First-principles data

According to PET-MAD-S 1.6 (machine-learned potential), AgCuBa2Ge6 [Amm2] has a Voigt–Reuss–Hill shear modulus of 27.74 GPa, a Young's modulus (Voigt–Reuss–Hill average) of 72.40 GPa, an ω_max(Γ) of the simulation cell of 197.3 cm⁻¹, an E_mix (ref. BaCuGe3 and BaAgGe3, both I4mm) of -5.101 meV per atom, a Poisson's ratio from the Hill-averaged bulk and shear moduli of 0.305 and an isotropic aggregate V_P of 3.865 km/s.
At the MS1 level, B19 IrW (biaxially strained by +0.75% in the (100) plane) shows a near-Fermi-level density of states (DOS, window half-width ≈ 0.2 eV) of 0.594 states/eV per atom, a Fermi-surface average of v_F of 5.859 10⁵ m/s, an E(ε) − E(0) of 3.696 meV per atom and a mean in-plane stress (negative in compression) of 5.463 GPa.